Simulation summary

Task: estimate the CCSD(T)//ωB97X-D3(BJ) result for gaseous NbS (name: niobium monosulfide) (remark: not checked against measurements; a ground state's spin is unsure).
Answer: adiabatic EA 1.35 eV and VDE (anion) 1.35 eV

Q: What does ωB97M-V/SMD//B3LYP-D4 with no outer waters give for HSO3⁻ in aqueous solution (singlet, protonated at O; ligand, in any protonation state: sulfite)?
A: The intrinsic atomic orbital (IAO) charge of the most negative donor atom is -1.08 e and the max q_IAO(H) is 0.393 e.

Q: What does PBEsol ΔSCF on r2SCAN+rVV10 geometries give for a C atom (bonded to 2 H, C and S) of intact adsorbed HexSH on bare TiN (100) substrate (coverage 0.86 per nm²) (remark: its lab check passed, but had no case like this; the hole is probably overscreened in this small cell)?
A: The C 1s binding energy (referenced to the Fermi level, calibrated to one measured line) is 286.41 eV.

Q: What does RPBE//rev-vdW-DF2 give for BCl adsorbed on Mo(110) with an B precoverage of 23.2 nm⁻² (1.12 nm² cell) (remark: the same calculation in rev-vdW-DF2 missed its lab check on clean surfaces)?
A: The E_form (ref. BH3(g), HCl(g), H2(g)) is -2.20 eV and the shift in adsorption energy vs. the clean surface (positive if weaker) is -0.23 eV.

Task: estimate the r2SCAN+rVV10 result for a shorted capacitor of polar (Pca21) Hf0.5Zr0.5O2 (111) between Ru(0001) electrodes (6 cation planes thick, ordered alloy, hcp Ru strained to fit the film, abrupt single-domain model, polarization counted from cubic fluorite, with 1/2 O removed and 1/2 N added for each outermost cation at its top interface, polarized away from the top interface, at the interface that the polarization points toward) (remark: not checked against measurements).
Answer: interfacial Hf–Ru contact density (Hf in the film, Ru in the electrode) 13.3 per nm², smallest interatomic separation between film-side Hf and electrode-side Ru 2.96 Å and average contact length d_avg from hafnium in the film to ruthenium in the electrode 3.28 Å

Q: What does optB88-vdW//rev-vdW-DF2 give for CH3CH2CHCH2(ads) → CH3CHCHCH2(ads) + H(ads) on the Ru(10-15) surface (remark: the same calculation in rev-vdW-DF2 missed its lab check)?
A: The forward activation barrier from the adsorbed reactant is 0.19 eV and the Ea,app (from the gas-phase reactant) is -1.73 eV.

Task: estimate the scalar-relativistic MP2 result for a free pair of neutral arsenic and molybdenum atoms (lowest electronic state found, head-on collision, by centre-of-mass energy) (remark: not checked against measurements).
Answer: apsis of the collision at 1 eV 1.800 Å, apsis of the collision at 3 eV 1.718 Å, apsis of the collision at 10 eV 1.572 Å, apsis of the collision at 30 eV 1.374 Å, apsis of the collision at 300 eV 0.858 Å and apsis of the collision at 1000 eV 0.621 Å

Task: estimate the B2GP-PLYP-D3(BJ)//ωB97X-D3(BJ) result for gaseous Ir(MeCp)(CO) (name: carbonyl(methylcyclopentadienyl)iridium) (remark: not checked against measurements; a ground state's spin is unsure).
Answer: first vertical ionization energy 6.93 eV, AIE 6.69 eV, vertical first electron affinity 1.44 eV and adiabatic EA 1.76 eV

Task: estimate the PBEsol ΔSCF on r2SCAN+rVV10 geometries result for a C atom (in C2H3O2; bonded to 3 H and C) of reacted acetic acid (split into C2H3O2 (on Zr) and H (on O)) on OH-terminated m-ZrO2(-111) (4.5 bridging OH nm⁻²) (coverage 0.75 per nm²) (remark: not checked against measurements; other products may be lower).
Answer: C 1s BE shift (reference: C attached to C and 3 H in AcOH vapor) -1.53 eV

Task: estimate the binary-encounter-Bethe (BEB) theory on Hartree-Fock orbitals with an ωB97M-V threshold result for gaseous GaCl(NH2) (name: amidochlorogallium) (remark: not checked against measurements).
Answer: total electron impact ionisation cross-section at 70 eV 8.61 Å², total electron impact ionisation cross-section at 100 eV 8.37 Å², total electron impact ionisation cross-section at 200 eV 6.74 Å², total electron impact ionisation cross-section at 500 eV 4.12 Å² and total electron impact ionisation cross-section at 1000 eV 2.58 Å²

Q: What does r²SCAN give for a Ga atom (neighbours O at 1.84, 1.87 and 1.87 Å; nearest metal Zn at 2.56 Å; 2.09 Å from the defect) with the most spin in its sphere at an O vacancy (charge +1; the missing O was bonded to 2 Ga and 2 Zn; nearest metals Zn at 1.8 Å, Ga at 2.1 Å, Ga at 2.4 Å, Zn at 2.6 Å and Ga at 3.1 Å) in amorphous InGaZnO4 of low density (5.53 g/cm³) (remark: not checked against measurements; a learned potential made the glass; this method's Ga and In couplings were 30 to 70% too small in two measured radicals; the isotropic part lacks core polarization; this form is never the stable one in HSE06)?
A: The Ga-69 isotropic HFCC is 1370 MHz, the smallest-magnitude principal value of the ⁶⁹Ga hyperfine tensor is 1302 MHz, the ⁶⁹Ga hyperfine coupling Ayy (intermediate-magnitude principal value) is 1303 MHz and the largest-magnitude principal component of the gallium-69 hyperfine interaction is 1506 MHz.

Q: What does r2SCAN+rVV10 give for initially clean Ni(111) after adsorption of 4.8 S atoms per nm² (0.62 nm² cell)?
A: The average net charge from Bader analysis per added S atom in the fcc hollow position, coordinated by 3 Ni is -0.51 e and the mean sulfur–nickel bond length for added sulfur bound to 3 nickel atoms in a face-centered cubic hollow site is 2.138 Å.

Task: estimate the r²SCAN result for an O atom (bonded to 2 In and 2 Zn at 2.00 to 2.29 Å) in amorphous In-Zn oxide (In:Zn = 1:1) (defect-free, quenched sample 4) (remark: such values missed their lab check; a learned potential made the glass).
Answer: electric quadrupole coupling constant C_Q of the O-17 nucleus -2.56 MHz and asymmetry ηQ of the quadrupole coupling tensor 0.74

Q: What does r²SCAN give for an K atom inserted into amorphous La2O3 (charge +1, mean over cells) (remark: not checked against measurements; a learned potential made the glass; a lower path may be missing; a saddle is unconfirmed)?
A: The barrier to diffuse 10 Å from its lowest-energy site is 3.09 eV.

Q: What does harmonic transition-state theory on rev-vdW-DF2 give for the reaction TiCl4* + SiCl3* → TiCl3* + SiCl4* on Si-terminated TiSi(210) (axes b < c < a) (remark: this method missed its lab check on barriers)?
A: The log10 of the forward rate coefficient in s⁻¹ per surface site at 200 °C, for unit coverages of the reactants is -9.2, the log10 of the forward rate coefficient in s⁻¹ per surface site at 300 °C, for unit coverages of the reactants is -5.4, the log10 of the forward rate coefficient in s⁻¹ per surface site at 400 °C, for unit coverages of the reactants is -2.8 and the base-10 logarithm of the per-site reverse rate constant in s⁻¹ at 300 °C and unit coverages is 8.2.

Q: What does r2SCAN+rVV10 give for one Mg atom on a free-standing trigonal-prismatic (1H) WSe2 monolayer lacking one Se atom in the upper face and the Se atom directly beneath it (at the transition state for passing through)?
A: The energy penalty for distorting the sheet is 4.36 eV.